Computed values

1. fluorinated α-Al2O3(0001), with 10.2 F per nm², ligand transfer F* + Sn(acac)2 → acac* + SnF(acac), which hands acac to a top Al atom (originally bonded to 2 O and 2 F), 1.37 nm² cell: ωB97M-V//r2SCAN+rVV10 (remark: r2SCAN+rVV10 missed its lab check on barriers; a lower path may exist; the saddle covers only part of the step; the saddle may be that of another motion; the starting site has a lower form) activation barrier (from the adsorbed state) 0.14 eV, transition-state energy (relative to the separated reactants) -0.41 eV, reverse barrier (from the adsorbed products) 2.10 eV
2. α-cristobalite SiO₂(101) terminated by 4.9 non-geminal single silanol groups per nm², reaction O-MoCl4* + H2O + H2O → O-MoCl3(OH)* + HCl + H2O (co-reactant's ligand exchange; following O-H* + MoCl5 → O-MoCl4* + HCl; the grafted Mo is bonded to one O of the surface), slab model with a 1.63 nm² lateral cell: RPBE//r2SCAN+rVV10 (remark: r2SCAN+rVV10 missed its lab check on barriers; the saddle may be that of another motion) activation barrier (largest rise from a minimum to a saddle) 0.84 eV